Calculated properties

crystal; space group; theory; net magnetic moment μ [Bohr magnetons per atom]
AlLa3S7Zn; P6_3, hexagonal; r²SCAN; 0.00
double perovskite BiLaO6Sr2; -; r2SCAN+rVV10; 0.00